TiBiSe2 (P-6m2)
functional: PBEsol+DMFT
largest long-lived d-shell local moment in the paramagnetic state: 0.380 μ_B
instantaneous d-shell moment (maximum over sites): 1.567 μ_B
quasiparticle mass enhancement: 1.307

α-TiAu
functional: r2SCAN
enthalpy of formation: -0.48 eV per atom

Mg3ZrIr4 (P4/mmm), neutral Zr vacancy, 32-atom cell
functional: PBEsol
density of states N(E) averaged over approximately EF ± 0.4 eV: 0.600 states/eV per atom

SrCa₂ZnN (Pmmm, orthorhombic), carbon-on-nitrogen substitution (CN), 1 out of 6
functional: PBEsol
substitution energy: 3.45 eV

Y8CN3 (R-3m), neutral Y interstitial, 48-atom cell
functional: TM
density of states N(E) averaged over approximately EF ± 0.4 eV: 0.699 states/eV per atom

Ti₂Pt₃Pd₃ (P6₃/mmc, hexagonal)
functional: optB88-vdW
density of states N(E) averaged over approximately EF ± 0.4 eV: 0.443 states/eV per atom

BaCaZn, (110) film, about 11 Å thick
functional: HISS
density of states N(E) averaged over approximately EF ± 0.2 eV: 0.809 states/eV per atom

NiAu₂Zn₃, (101)-oriented slab, ≈9-Å-thick layer with the outermost Au substituted by Pt, indices in the ordered crystal's lattice basis
functional: HSE03
work function Φ: 4.58 eV

In₅Ga₂P₅As₂ (Imm2, orthorhombic), neutral indium monovacancy (VIn) (site 4 of 5), calculated in a cell of 28 atoms
functional: AM05
calculated widest band gap in the vicinity of the Fermi level: 0.346 eV
calculated ε(lowest unoccupied) − ε(highest occupied): 0.000 eV

LaSc₅Zn₄, (101)-oriented slab, ca. 10 Å thick, in the ordered crystal's own setting
functional: HSE06
work function Φ: 3.52 eV

Cd₅ZnTe₆ (P31m, trigonal)
functional: HSEsol
calculated energy gap: 1.49 eV

Ca₃AgIn₂ (P4/mmm, tetragonal), (110) facet, film thickness 5.2 Å
functional: vdW-DF3-opt2
work function Φ: 3.20 eV

MgAlGaHfO₆ (R3, rhombohedral)
functional: MACE-MPA-0 (machine-learned potential)
C44: 68.66 GPa
maximum phonon frequency at Γ (simulation cell): 669.6 cm^-1
mixing energy relative to MgGa₂HfO₆ and MgAl₂HfO₆ in the R3 structure: 5.857 meV atom⁻¹
Poisson's ratio (Voigt–Reuss–Hill average): 0.289
polycrystalline longitudinal elastic wave velocity vl: 6.561 km/s
shear sound speed (polycrystalline): 3.572 km/s

BaPt3 (R-3m), (10-10) surface, 5.2 Å film
functional: PBEsol
density of states N(E) averaged over approximately EF ± 0.2 eV: 0.830 states/eV per atom

Ti4CuAl (P4/mmm), neutral Ti-on-Cu antisite, 24-atom cell, from the pure elements
functional: r2SCAN
ΔEf: 1.16 eV

Sr3SeTe2 (Immm)
functional: SevenNet-l3i5 (machine-learned potential)
Voigt–Reuss–Hill shear modulus: 15.84 GPa
Young's modulus E in the Hill approximation: 40.79 GPa
Poisson's ratio (Voigt–Reuss–Hill average): 0.288
polycrystalline longitudinal elastic wave velocity vl: 3.397 km/s
shear sound speed (polycrystalline): 1.854 km/s
elastic Debye temperature θD: 186.7 K

PtCu₃ (I4/mmm, tetragonal), (100) facet, film thickness 7.4 Å
functional: PBEsol
density of states N(E) averaged over approximately EF ± 0.2 eV: 0.408 states/eV per atom

beta-vanadium pentoxide
functional: LDA
calculated energy gap: 1.51 eV
experimental value: V2O5 (Pmmn): band gap = 2.3 eV

aluminum (Al) (R-3m, rhombohedral), (0001) facet, film thickness 14.0 Å
functional: r2SCAN
specific surface energy: 0.79 J/m^2
experimental value: Al (Fm-3m): mean surface energy = 1.1 J/m² (300 K, approximate)

Ru₄FeGa₅ (P4/mmm, tetragonal), (110) facet, film thickness 8.4 Å
functional: N12
net spin moment: 0.21 μB/atom

Na3SmBr6 (R-3), (11-20) surface, 3.7 Å film
functional: PBEsol
largest local magnetic moment (spin contribution): 5.228 μ_B

NaCl-type magnesium selenide, lutetium-on-magnesium substitution (LuMg), 1 out of 27
functional: r2SCAN
remark: doubtful
substitution energy: -0.23 eV

Pd9AgSn2 (P4/mmm), Cu substituting for Pd (site 2 of 4), 1 in 18
functional: r2SCAN+rVV10
substitution energy: 0.23 eV

Zr3TaTe8 (R-3m), sheet, 2 layers
functional: r2SCAN+D3(BJ)
remark: doubtful
density of states N(E) averaged over approximately EF ± 0.2 eV: 0.370 states/eV per atom